gas-phase electron-impact dissociative ionization AlH3(C2H4) + e⁻ → H⁺ + AlH2(C2H4) + 2e⁻
functional: CCSD(T)//ωB97X-D3(BJ)
remark: not checked against measurements
thermochemical threshold energy at 0 K: 16.50 eV

gas-phase dissociative ionization e⁻ + SiH3(vinyl) → SiH2(vinyl)⁺ + H + 2 e⁻
functional: r2SCAN-D4//ωB97X-D3(BJ)
remark: not checked against measurements
thermochemical threshold energy at 0 K: 10.94 eV

dissociative attachment process e + AlH2Cl → H + AlHCl⁻ in the gas phase
functional: PBE0-D3(BJ)//ωB97X-D3(BJ)
remark: not checked against measurements
thermochemical threshold energy at 0 K: 1.85 eV

gas-phase dissociative electron attachment e⁻ + BCl2(SMe) → BCl(SMe) + Cl⁻
functional: B2GP-PLYP-D3(BJ)//ωB97X-D3(BJ)
remark: not checked against measurements
thermochemical threshold energy at 0 K: 1.48 eV

dissociative attachment process e + PF5 → F + PF4⁻ in the gas phase
functional: B2GP-PLYP-D3(BJ)//ωB97X-D3(BJ)
remark: not checked against measurements
thermochemical threshold energy at 0 K: 2.53 eV

the gas-phase dissociative ionization e⁻ + MgClBr → MgCl⁺ + Br + 2 e⁻
functional: ωB97M-V//ωB97X-D3(BJ)
remark: not checked against measurements
thermochemical threshold energy at 0 K: 11.73 eV

dissociative electron ionisation of an isolated BH3(CO) molecule into BH3⁺, neutral CO and 2 outgoing electrons
functional: ωB97M-V//ωB97X-D3(BJ)
remark: not checked against measurements
thermochemical threshold energy at 0 K: 12.92 eV

gas-phase dissociative ionization e⁻ + ZrCpBr2 → ZrCpBr⁺ + Br + 2 e⁻
functional: r2SCAN-D4//ωB97X-D3(BJ)
remark: not checked against measurements
thermochemical threshold energy at 0 K: 10.90 eV

gas-phase electron–CHClBr collision process yielding the CClBr⁺ fragment ion, a neutral H atom and 2 free electrons
functional: B2GP-PLYP-D3(BJ)//ωB97X-D3(BJ)
remark: not checked against measurements
thermochemical threshold energy at 0 K: 12.54 eV

O⁻ formation from gaseous POBr by electron-induced ion-pair dissociation, leaving PBr⁺
functional: B2GP-PLYP-D3(BJ)//ωB97X-D3(BJ)
remark: not checked against measurements
thermochemical threshold energy at 0 K: 13.92 eV

gas-phase dissociative attachment (e + ReO(NH2) → NH2 + ReO⁻)
functional: B2GP-PLYP-D3(BJ)//ωB97X-D3(BJ)
remark: not checked against measurements
thermochemical threshold energy at 0 K: 2.79 eV

gas-phase ion-pair formation e⁻ + GeMe3(SMe) → GeMe2(SMe)⁺ + CH3⁻ + e⁻
functional: PBE0-D3(BJ)//ωB97X-D3(BJ)
remark: not checked against measurements
thermochemical threshold energy at 0 K: 9.45 eV

the gas-phase dissociative electron attachment e⁻ + GaMe2(AsH3) → GaMe2⁻ + AsH3
functional: ωB97M-V//ωB97X-D3(BJ)
remark: not checked against measurements
thermochemical threshold energy at 0 K: -0.83 eV

gas-phase dissociative ionization e⁻ + Rh(NMe2)2 → Rh(NMe2)⁺ + NMe2 + 2 e⁻
functional: PBE0-D3(BJ)//ωB97X-D3(BJ)
remark: not checked against measurements; a ground state's spin is unsure
thermochemical threshold energy at 0 K: 9.27 eV

dissociative electron attachment to gas-phase SiHBrI yielding H⁻ and SiBrI
functional: CCSD(T)//ωB97X-D3(BJ)
remark: not checked against measurements
thermochemical threshold energy at 0 K: 1.34 eV

gas-phase dissociative electron attachment e⁻ + PH(OMe) → PH⁻ + OCH3
functional: CCSD(T)//ωB97X-D3(BJ)
remark: not checked against measurements
thermochemical threshold energy at 0 K: 2.35 eV